1. PbHg3S4 (Pm-3m): SCAN calculated band gap 0.00 eV
2. RhRu(11-20) slab (R-3m), 4.0 Å film: r²SCAN calculated band gap 0.00 eV
3. Pt10AuAlP2 (Pmmm): GGA-PBE lattice constant a 3.910 Å, lattice constant b 7.088 Å, lattice constant c 7.901 Å
4. In2AlSe2S, ultrathin sheet: SCAN (remark: doubtful) electron affinity 3.92 eV
5. CuPt-ordered In0.5Ga0.5Sb(11-20) slab (R3m), 4.5 Å film: GGA-PBE electron affinity 3.55 eV
6. face-centered cubic gold: GGA-PBE density of states within about 0.2 eV of the Fermi level 0.278 states/eV per atom, mean Fermi velocity 13.56 10⁵ m/s
7. Mg2SnZnO4 (P4/mmm): RPBE density of states within about 0.4 eV of the Fermi level 0.104 states/eV per atom
8. ordered Sn0.25Si1.75GeC (P3m1): PET-OMat-S (machine-learned potential) bulk modulus 98 GPa